When a Sn atom (bonded to 4 N, and to 2 Mo of the surface) of intact adsorbed Sn(NMe2)4 on bare Mo(110) (coverage 0.89 per nm²) is calculated with r²SCAN ΔSCF on r²SCAN+rVV10 geometries (remark: not checked against measurements; at best metastable, as a reacted form is lower), the core-level Sn 3d5/2 binding-energy shift (relative to Sn bonded to 4 N in gaseous Sn(NMe2)4, after adding the adsorbate-free surface's work function) is -1.35 eV, the initial-state part of the Sn 3d5/2 shift (relative to Sn bonded to 4 N in gaseous Sn(NMe2)4, after adding the adsorbate-free surface's work function) is 0.96 eV and the final-state (screening) part of the Sn 3d5/2 shift (relative to Sn bonded to 4 N in gaseous Sn(NMe2)4, after adding the adsorbate-free surface's work function) is -2.31 eV.
When a Sn atom (in C4H12N2Sn; bonded to 2 N, and to 2 O of the surface) of the adsorbed product of the step O-H* + O-Sn(NMe2)3* → (O)2Sn(NMe2)2* + HNMe2 (earlier: Sn(NMe2)4 binds at O-H and loses NMe2 as HNMe2) on amorphous SiO2 with 4.1 OH per nm² (coverage 0.69 per nm²) is calculated with HSE06 ΔSCF on r²SCAN+rVV10 geometries (remark: not checked against measurements; one small patch, and a learned potential made the glass; the surface is metastable, as it has a lower form; the product may have lower forms), the core-level Sn 3d5/2 binding-energy shift (relative to Sn bonded to 4 N in gaseous Sn(NMe2)4) is 1.81 eV.